DFT results

compound  symmetry  case  method  remark  result
an O vacancy with 2 N in place of 2 O beside it near the interface of orthorhombic Hf0.5Zr0.5O2(100) on amorphous SiO2  -  0.3 Å into the orthorhombic Hf0.5Zr0.5O2 from interface 1  TASK  one site in one model; a metastable level in HSE06; a nearby site is lower; a lower state of another sort isn't counted; includes a wider rearrangement of the stack; the same calculation in HSE06 missed its lab check  (+4/+3) charge transition level above the VBM of orthorhombic Hf0.5Zr0.5O2 0.56 eV
pentatitanium trisilicide (Ti5Si3)  P63/mcm  one He atom captured by the Si monovacancy  r2SCAN  not checked against measurements  log10 of the vacancy concentration per host atom required to trap 50% of the He at 100 °C -14.0; log10 of the vacancy concentration per host atom required to trap 50% of the He at 400 °C -8.2; log10 of the vacancy concentration per host atom required to trap 50% of the He at 800 °C -5.5
atomic Cl adsorbed on Si-terminated C54-TiSi2(111) precovered with 1.7 C6H6 per nm²  -  1.82 nm² cell  rev-vdW-DF2  this method missed its lab check on clean surfaces; the clean surface's cell may differ in width  change in E_ads with respect to the pristine surface (positive = less strongly bound) -0.09 eV
amorphous In-Ga-Zn oxide (In:Ga:Zn = 3:1:2)  -  O atom (neighbours Ga at 1.84 Å (which has 4 O), Zn at 1.95 Å (4 O), Ga at 1.96 Å (5 O); 2.96 Å from the defect) at an O vacancy (charge 0; the missing O was bonded to 1 In, 1 Ga and 2 Zn; nearest metals In at 1.4 Å, Zn at 1.8 Å, Zn at 2.6 Å, Ga at 3.0 Å and Ga at 3.6 Å)  LAK with a full core hole on r2SCAN geometries  such values missed their lab check; a learned potential made the glass  O K-edge NEXAFS onset shift referenced to the same atom without the defect -0.38 eV; O K-edge absorption centroid shift relative to the same atom without the defect 0.31 eV
reactant complex of the gas-phase oxidative addition MoCp(CO)(NO) + HBr → MoHCpBr(CO)(NO)  -  singlet  ωB97X-D3(BJ)  -  Br–H separation for the bond that undergoes scission in the reaction 1.43 angstrom; Mayer bond order of the Br–H bond broken in the reaction 0.93; Mo-Br bond distance (bond that forms during the reaction) 2.61 angstrom; molybdenum-bromine bond order from Mayer analysis for the bond that the reaction forms 0.47; Mo-H bond distance (bond that forms during the reaction) 3.34 angstrom; molybdenum-hydrogen bond order from Mayer analysis for the bond that the reaction forms 0.00
molybdenum phosphide (MoP)  P-6m2  Ag solute, rich limits set by the pure elements or spontaneous vacancies, ignoring other compounds  optB86b-vdW on r2SCAN geometries  the same calculation in r2SCAN missed its lab check; this route is in doubt  equilibrium E_a for Mo-vacancy-assisted diffusion from the ground-state site, Mo-rich 6.60 eV; equilibrium activation energy Q for diffusion via Mo vacancies in the P-rich limit, measured from its lowest-energy site 4.54 eV
the aqueous cleavage of the Si-Ge bond of Si(OH)3-GeH3 (a cluster model of SiGe) by F⁻ with NH4⁺  -  3 further explicit waters, etchant at 1 mol/L, its parts already together, associative path  ωB97M-V/SMD//B3LYP-D4  this method missed its lab check  reactant-complex free energy at 25 °C, referenced to the free reactants 15.4 kJ/mol; Gibbs free energy of the first transition state (Si-F bond formation) relative to the separated reactants at 25 °C 29.6 kJ/mol; free energy of intermediate 1 (adduct) at 25 °C with respect to the separated reactants 21.6 kJ/mol; ΔG(isolated reactants → transition state 2) for cleavage of the Si–Ge bond at 25 °C 32.1 kJ/mol; ΔG of the second intermediate vs. separated reactants (bond broken, new group bound to the center, 25 °C) 6.2 kJ/mol; G(TS3, H transfer) − G(isolated reactants) at 25 °C 17.5 kJ/mol
wurtzite aluminum nitride  -  sodium dopant on an aluminum site, charge -1, spin 1/2, about Cs symmetry, nucleus: Al with 4 N at 1.87 to 1.91 Å, 1.91 Å from the atom with the most spin  DD-PBE0 on HSE06 geometries  -  quadrupole coupling constant C_Q(²⁷Al) 6.27 MHz; net spin within the atom's Voronoi cell 0.000 electrons
titanium monocarbide (TiC)  Fm-3m  indium dopant on a titanium site  r2SCAN  -  QTAIM atomic charge q(In) 1.43 e; magnetic moment on the In atom 0 μB; shortest indium-carbon distance 2.28 angstrom
the reaction Mo(C6H6)* → Mo* + C6H6* on Si-terminated Mo5Si3(110)  -  -  r2SCAN+rVV10//rev-vdW-DF2  the same calculation in rev-vdW-DF2 missed its lab check; only an estimate, as no saddle converged  activation energy (E_a) relative to the adsorbed reactant state 2.65 eV
a-InGaZnO4  -  O atom (bonded to 1 In, 1 Ga and 2 Zn; 3.96 Å from the defect) at interstitial H (charge -1; as a hydroxyl; nearest metals Ga at 2.6 Å, Ga at 2.7 Å, In at 2.9 Å, Ga at 3.0 Å and Ga at 3.4 Å)  HSE06 on r2SCAN geometries  such values missed their lab check; a learned potential made the glass; metals trap two of the electrons, and in HSE06 such forms are almost never as stable as charge +1; includes a lasting rearrangement of the glass  ¹⁷O quadrupolar coupling constant C_Q 4.01 MHz
water-solvated [Bi(C4H3O6)(H2O)3] complex  -  roughly octahedral, singlet, ligand bound by 1 alcohol O and 2 carboxyl O, protonated at alcohol O; ligand, in any protonation state: L-tartrate  ωB97M-V/SMD//B3LYP-D4 with no outer waters  -  energy of the highest occupied molecular orbital -9.567 eV; energy of the lowest unoccupied molecular orbital (which may be diffuse) 0.642 eV; continuum-model energy of solvation -274.3 kJ/mol; total dipole μ_tot 24.44 D
reaction Rh(EtCp)(cod)* + O* → Rh(EtCp)* + cyclo[CH(O)CH2CH2CHCHCH2CH2CH]* on Rh(111) precovered with 7.6 O per nm²  -  1.57 nm² cell, cod: 1,5-cyclooctadiene  optB88-vdW//rev-vdW-DF2  the same calculation in rev-vdW-DF2 missed its lab check on clean surfaces' barriers; includes a transfer of charge that depends on the cell, and is probably overstated; the layer has a lower arrangement that the search missed; the barrier may be too high, as the path starts above the reactants' lowest state; the layer rearranges into a higher form than its reference, and a lower one may exist; the search may have missed a lower arrangement of the layer; only an estimate, as no saddle converged  ΔE‡ from the separately adsorbed reactants 2.37 eV
B1 lead sulphide  -  silicon dopant on a sulfur site  r2SCAN+rVV10  this charge state isn't settled  Si–S nearest-neighbour bond length for charge +2 2.19 angstrom; silicon displacement from the lattice site in the +2 charge state 0.90 angstrom; Si–Pb nearest-neighbour bond length for charge -1 2.86 angstrom; silicon displacement from the lattice site in the -1 charge state 0.00 angstrom; Si–Pb nearest-neighbour bond length for charge -2 2.83 angstrom; silicon displacement from the lattice site in the -2 charge state 0.00 angstrom
nitrogen dangling bond with two Ga neighbours and one Al neighbour plus an added F atom, near the interface of Si3N4 grown on the polar faces of Al0.25Ga0.75N  -  1.1 Å into the Al0.25Ga0.75N from interface 2, the N face, (000-1), of Al0.25Ga0.75N against Si3N4  HISS  one site in one model; the site was built around H, so may be tight; a lower structure may be missing; the passivant doesn't stay bonded at the defect; the defect moves or rebonds away from this site; not checked against measurements  dissociation energy for release of a free F atom, defect charge q = -1 in both initial and final states 2.30 eV; BE w.r.t. free F atom (positive = bound, midgap E_F in Al0.25Ga0.75N) 2.30 eV; binding energy with respect to free atomic fluorine for a Fermi level at the Al0.25Ga0.75N conduction-band edge (positive means favourable) 4.45 eV
zinc-blende gallium(III) phosphide  F-43m  rhenium dopant on a gallium site, net spin 1 μB at charge +1 and 0 μB at charge 0  r2SCAN  such barriers missed their lab check, and real ones can be far lower  ΔE_b for h⁺ capture (Marcus), initial charge state 0 0.03 eV